NiIrGe [No. 129], (001) surface, 6.1 Å film by DFT (PBEsol) → computed bandgap energy 0.00 eV
epsilon-FeSi-type NiSi, (001) surface, 8.9 Å film by DFT (PBE) → WF 4.77 eV [expt.: NiSi (Pnma): work function 4.82 eV]